First-principles data

Crystal	Symmetry	Case	Functional	Remark	Effective mass of electrons [m_e]
monoclinic Mg6CdZnO8 (magnesium cadmium zinc oxide)	#12	+0.75% axial strain in the [100] direction	vdW-DF	-	0.33
tetragonal Pb2ScNbO6 (lead scandium niobium oxide)	#123	-	GGA-PBEsol	doubtful	0.43
monoclinic ordered Ge0.25Si0.75O2	#12	at p = 4 GPa	GGA-PBEsol	-	0.46
orthorhombic Na2GeO3	#36	at p = 15 GPa	mBJ	-	0.63
ordered W0.5Mo0.5O3	-	two-dimensional (2D) nanosheet, +1.5% uniaxial strain along the shortest lattice vector	revTPSS	-	0.50
MnI2	C2/m	+3.6% uniaxial strain along [010], other dimensions held	mBJ	doubtful	1.71
cubic Cs2NiF6 (cesium nickel fluoride)	#225	-	GGA-PBEsol	-	5.66
monoclinic Cs4Ti2S5 (cesium titanium sulfide)	#8	-	GGA-PBEsol	doubtful	7.61